Simulation summary

crystal  space group  theory  net moment [μB/atom]
La<sub>10</sub>NiSi<sub>5</sub>  Fmm2, #42  r2SCAN  0.00
Sc<sub>5</sub>Si<sub>2</sub>Bi  I4/mcm, #140  r2SCAN  0.26
Gd<sub>3</sub>Ru<sub>4</sub>Ge<sub>13</sub>  Pm-3n, #223  r2SCAN  0.35
Rb<sub>2</sub>PuF<sub>6</sub>  P-3m1, #164  r2SCAN+U  0.44
Ni(HSeO<sub>3</sub>)<sub>2</sub>·4H<sub>2</sub>O  C2/c, #15  r2SCAN+U+rVV10  0.00
MnNpO4(OH)2  P-1  r2SCAN+U  0.40
C<sub>4</sub>H<sub>12</sub>CuN<sub>8</sub>  P-1, #2  r2SCAN+rVV10  0.00
Tl<sub>2</sub>CeAcS<sub>4</sub>  P2/m, #10  r2SCAN+rVV10  0.12
MnSnTe4  P2/m  r2SCAN+rVV10  0.50
NaCaPuF<sub>6</sub>  P3, #143  r2SCAN+U  0.00
Rb<sub>2</sub>K<sub>2</sub>OsO<sub>4</sub>  C2/m, #12  r2SCAN  0.00
Sc<sub>4</sub>P<sub>2</sub>Se  R-3m, #166  r2SCAN  0.00
BiMnBr<sub>5</sub>  C2/c, #15  r2SCAN+U+rVV10  0.00
Sc<sub>3</sub>Co<sub>3</sub>Zn<sub>8</sub>  Immm, #71  r2SCAN  0.32
GdIn<sub>3</sub>  Pm-3m, #221  r2SCAN  0.00
TiPdAl  P6<sub>3</sub>/mmc, #194  r2SCAN  0.00
TiH2I3  P63/mmc  r2SCAN+U+rVV10  0.00
Na<sub>2</sub>RuTeO<sub>6</sub>  R3, #146  r2SCAN  0.20
V<sub>2</sub>Co<sub>2</sub>Au  P4/mbm, #127  r2SCAN  0.00
Ag<sub>7</sub>NiF<sub>12</sub>  R-3, #148  r2SCAN+U  0.25
V<sub>2</sub>Cr<sub>2</sub>Al  R-3m, #166  r2SCAN  0.00
Mg<sub>3</sub>VRh<sub>4</sub>  P4/mmm, #123  r2SCAN  0.00
monoclinic Tl2UBr4F2  C2/m  r2SCAN+U  0.22
Zr<sub>4</sub>CuGa  P4/mcc, #124  r2SCAN  0.15